monteponite (CdO) by HSE06 with spin-orbit coupling where it matters, averaged at 300 K → average hole effective mass (HSE06) 0.88 m₀